Simulation summary

bare Co(0001), ordered monolayer of the phosphonic acid C11H25O3P (R-PO(OH)2 → RPO3H* + ½ H2, R = undecyl), 3.17 molecules per nm², 1 per cell by rev-vdW-DF2 → number of gauche defects in the chains 0 per cell, average number of molecule–surface bonds 2 per molecule, average O–Co bond length (molecule–surface) 2.00 Å